Simulation summary

Formula, Space group, Case, Method, Remark, Work function [eV], measured
S2Ti, "P-3m1, No. 164", "two-dimensional (2D) nanosheet, N = 2 layers", LDA, -, 6.07, -
Pd, Fm-3m, "(001) surface, 9.7 Å film", rVV10, -, 5.39, "Pd (Fm-3m): work function = 4.96 eV (298 K, photoelectric)"
NiAs-type MnTe, -, "(11-20) surface plane, 8.4 Å slab", PBE, not the ground state, 4.65, "MnTe (P63/mmc): work function = 5.14 eV (film, UPS)"
HfZrTaSe6, -, "neutral Se vacancy (next to 1 Hf and 2 Zr) in a sheet, 27-atom cell", PW91, -, 5.01, -